Within r2SCAN, Cr5Te6 (P-31c, No. 163) is found to have a net spin moment of 1.6 μ_B/atom.
C5H2AgN5 (Pna21, No. 33) was studied in r²SCAN+rVV10, where its valence-band separation E_v1 − E_v2 equals 0.00 eV.
Within r2SCAN, PdHgP2O7 (C2/c, No. 15) is found to have a second-order elastic constant C46 of 13.4 GPa.
La2MnIr3Ge4 (P-4m2) was studied in r2SCAN, where its absolute local spin moment on Mn including SOC equals 3.68 μB.
N2H8NbCl6 (Fm-3m, No. 225) was studied in r²SCAN+rVV10, where its on-site magnetic moment m_Nb equals 0.63 μB.
Cu2Ni2Ca3P4 (P-3m1, No. 164) was studied in r2SCAN, where its real part of the dielectric constant at a wavelength of 633 nm equals 0.29 and its imaginary dielectric function ε_2(633 nm) equals 11.
Pt6NiMn (P4/mmm, No. 123) was studied in r2SCAN, where its Mn-3d N(E_F) per eV per Mn atom equals 0.20, its Ni-3d N(E_F) per eV per Ni atom equals 1.25 and its Pt-5d N(E_F) per eV per Pt atom equals 0.86.
ZrSc (C2/m, No. 12) was studied in r2SCAN, where its average interband contribution to Im(ε) in the 800–2500 nm range equals 35.
D019 trinickel aluminide was studied in r2SCAN, where its distance between nearest nickel atoms equals 2.47 Å and its distance between the nearest nickel and aluminum atoms equals 2.49 Å.
Within r²SCAN+rVV10, C28H14F10N4 (P-1, No. 2) is found to have a DOS effective mass m_d* of the conduction band of 4.0 m_e, a conduction-band effective DOS at room temperature of 2e+20 cm^-3, a spacing of the two lowest CBs of 0.28 eV, a hole effective mass of 22 m_e, a hole DOS mass m_dh of 9.8 m_e and a VB effective density of states at room temperature of 7.7e+20 cm^-3.
MgIn2GeN4 (I-42m) was studied in r²SCAN shifted to the HSE06 gap, where its index of refraction at 589 nm for light polarized perpendicular to the c-axis equals 2.61 and its refractive index n in the crystallographic c direction at λ = 589 nm equals 2.60.
Cs2SbCl6 (I41/amd, No. 141) was studied in r²SCAN+rVV10, where its Sb-5s N(E_F) per eV per Sb atom equals 0.73, its Sb-5p N(E_F) per eV per Sb atom equals 0.004 and its Cl-3p N(E_F) per eV per Cl atom equals 0.28.